Computed values

formula  space group  functional  magnetization M [μB per atom]
AcIr2P  P6222  DFT (r2SCAN)  0.0
monoclinic Sc2Ir3Si5  C2/c, no. 15  DFT (r2SCAN)  0.0